(001)-oriented Nb$_{19}$Ge$_5$ surface (Pmmm, orthorhombic)
functional: r2SCAN
surface energy σ: 2.20 J m-2

(01$\bar{1}$)-oriented NbSbF$_{10}$ surface (P$\bar{1}$, triclinic)
functional: r2SCAN+rVV10
surface energy σ: 0.14 J m-2